{"formula": "Si(111):H (1 H per top Si) + 3.5 HF/nm²", "case": "recoil ejection of H from the surface, hydrogen at the very top of the slab, attached through 1 H–Si bond, recoiling perpendicularly outward, 0 K, 1.15 nm² cell", "xc": "PBEsol on r2SCAN geometries", "remark": "the same calculation in r2SCAN missed its lab check on differences between elements' cohesive energies", "unrelaxed binding energy of H (cost of removal as a neutral atom, all atoms fixed) [eV]": 3.86}
{"formula": "bare TiN(111), ending in Ti", "case": "recoil ejection of Ti from the surface, primary knock-on atom Ti in the topmost position, 3 Ti–N bonds to the slab, directed along the normal toward vacuum, 0.93 nm² cell, 0 K", "xc": "RPBE on r2SCAN geometries", "remark": "not checked against measurements; the free atom's calculated spin isn't the real one's", "unrelaxed binding energy of Ti (cost of removal as a neutral atom, all atoms fixed) [eV]": 6.44}
{"formula": "OH-terminated a-Al2O3, reconstructed, with 5.4 F/nm² substituted for OH", "case": "recoil ejection of AlF from the surface, outward kick normal to the surface on all of AlF including shared ligands, 3 Al-O and 1 F-Al bonds to the surface, Al 2.24 Å below the highest atom, A = 1.11 nm², T = 0 K", "xc": "r2SCAN+rVV10 on r2SCAN geometries", "remark": "not checked against measurements; a learned potential made the glass", "neutral AlF removal energy at frozen geometry [eV]": 11.72}
{"formula": "monoclinic HfO2(-111), starting from the bare surface, with 2 Br put in place of O at 5.3 per nm²", "case": "recoil ejection of HfBr2 from the surface, outward-normal kick to the whole HfBr2 group, 3 Hf-Br and 1 Hf-O bonds to the surface, Hf 2.07 Å below the highest atom, 1.31 nm² cell, 0 K", "xc": "r2SCAN+rVV10 on r2SCAN geometries", "remark": "not checked against measurements", "neutral HfBr2 removal energy at frozen geometry [eV]": 11.60}
{"formula": "clean Pd(100)", "case": "recoil ejection of Pd from the surface, kick along the outward normal to the outermost Pd, 8 Pd-Pd bonds to the surface, 1.21 nm² cell at 0 K", "xc": "DFT (r2SCAN)", "remark": "this method missed its lab check on differences between elements' cohesive energies; r2SCAN probably overstates the slab's magnetism", "unrelaxed binding energy of Pd (cost of removal as a neutral atom, all atoms fixed) [eV]": 4.87}
{"formula": "rearranged form of amorphous InGaZnO4 with OH, then modified (OH replaced by Cl: 6.9 per nm²)", "case": "recoil ejection of ZnCl from the surface, kick along the outward normal to the group ZnCl as a whole with ligands that it shared with its neighbours, which has 3 Zn-O, 1 Zn-Cl and 2 Cl-Zn bonds to the surface and whose Zn lies 1.70 Å below the highest atom, 1.16 nm² cell at 0 K", "xc": "DFT (r2SCAN)", "remark": "not checked against measurements; a learned potential made the glass", "neutral ZnCl removal energy at frozen geometry [eV]": 8.72}
{"formula": "H-covered Si0.5Ge0.5(100)(2×1) (two H per dimer, one on each atom)", "case": "recoil ejection of GeH from the surface, kick 50° from the outward normal at a random open azimuth to the group GeH as a whole, which has 2 Ge-Ge and 1 Ge-Si bonds to the surface and whose Ge lies 1.45 Å below the highest atom, 1.22 nm² cell at 0 K", "xc": "PBEsol on r2SCAN geometries", "remark": "not checked against measurements", "neutral GeH removal energy at frozen geometry [eV]": 6.09}
{"formula": "OH-terminated a-SiO2, reconstructed, then dosed with HCl at 2.8 nm⁻²", "case": "recoil ejection of Cl from the surface, kick along the outward normal to the Cl atom, which has no covalent bonds to the surface and lies 0.25 Å below the highest atom, 1.45 nm² cell at 0 K", "xc": "r2SCAN+rVV10 on r2SCAN geometries", "remark": "not checked against measurements; it's an ion on the surface but leaves neutral, so this includes moving an electron; a learned potential made the glass", "unrelaxed binding energy of Cl (cost of removal as a neutral atom, all atoms fixed) [eV]": 5.72}
{"formula": "clean Ge(100)-p(2×2) buckled-dimer surface after addition of 3.1 O atoms per nm²", "case": "recoil ejection of Ge from the surface, kick along the outward normal to the Ge atom, which has 1 Ge-Ge and 3 Ge-O bonds to the surface and is outermost, 1.28 nm² cell at 0 K", "xc": "HSE06 on r2SCAN geometries", "remark": "the same calculation in r2SCAN missed its lab check on differences between elements' cohesive energies", "unrelaxed binding energy of Ge (cost of removal as a neutral atom, all atoms fixed) [eV]": 7.53}
{"formula": "clean Al(110) + 6.7 F/nm²", "case": "recoil ejection of AlF from the surface, kick along the outward normal to the group AlF as a whole with ligands that it shared with its neighbours, which has 7 Al-Al and 1 F-Al bonds to the surface and whose Al lies 3.85 Å below the highest atom, 0.90 nm² cell at 0 K", "xc": "r2SCAN+rVV10 on r2SCAN geometries", "remark": "the same calculation in r2SCAN missed its lab check on differences between elements' cohesive energies", "neutral AlF removal energy at frozen geometry [eV]": 4.38}
{"formula": "(10-10) surface of GaN with one F bonded to each surface Ga and one H bonded to each surface N", "case": "recoil ejection of H from the surface, T = 0 K, cell area A = 0.99 nm², outward recoil ⊥ surface, H bound to 1 surface N, height −0.65 Å relative to the topmost atom", "xc": "RPBE on r2SCAN geometries", "remark": "not checked against measurements", "unrelaxed binding energy of H (cost of removal as a neutral atom, all atoms fixed) [eV]": 4.93}
{"formula": "fluorinated anatase TiO2(101), with 5.2 terminal F and 5.2 bridging F per nm²", "case": "recoil ejection of F from the surface, fluorine at the very top of the slab, attached through 1 F–Ti bond, recoiling perpendicularly outward, 0 K, 1.16 nm² cell", "xc": "r2SCAN+rVV10 on r2SCAN geometries", "remark": "not checked against measurements", "unrelaxed binding energy of F (cost of removal as a neutral atom, all atoms fixed) [eV]": 5.63}
{"formula": "bare (10-10) surface of wurtzite ZnO", "case": "recoil ejection of Zn from the surface, kick 25° from the outward normal at a random open azimuth to the Zn atom with 3 Zn-O bonds to the surface, 0.34 Å below the highest atom, 1.34 nm² cell at 0 K", "xc": "PBEsol on r2SCAN geometries", "remark": "not checked against measurements", "unrelaxed binding energy of Zn (cost of removal as a neutral atom, all atoms fixed) [eV]": 6.28}
{"formula": "fluorinated In2O3(111) (bixbyite) with 3.4 μ-F per nm²", "case": "recoil ejection of InF from the surface, outward normal kick, whole InF moiety with shared ligands, anchored by 3 In-O, 2 In-F and 2 F-In bonds, In 1.50 Å below the highest atom, 1.78 nm² cell, 0 K", "xc": "HSE06 on r2SCAN geometries", "remark": "not checked against measurements", "neutral InF removal energy at frozen geometry [eV]": 9.91}
{"formula": "clean Mo(110) + 3.6 F/nm²", "case": "recoil ejection of Mo from the surface, 0 K, 0.84 nm² cell, Mo kicked outward along the normal, 10 Mo-Mo and 1 Mo-F bonds to the surface, 1.43 Å below the topmost atom", "xc": "DFT (r2SCAN)", "remark": "this method missed its lab check on differences between elements' cohesive energies", "unrelaxed binding energy of Mo (cost of removal as a neutral atom, all atoms fixed) [eV]": 7.18}
{"formula": "(0001)-oriented 4H-SiC surface bearing one H per top Si atom", "case": "recoil ejection of C from the surface, kick 50° from the outward normal at a random open azimuth to the C atom with 4 C-Si bonds to the surface, 2.10 Å below the highest atom, 0.98 nm² cell at 0 K", "xc": "HSE06 on r2SCAN geometries", "remark": "not checked against measurements", "unrelaxed binding energy of C (cost of removal as a neutral atom, all atoms fixed) [eV]": 13.40}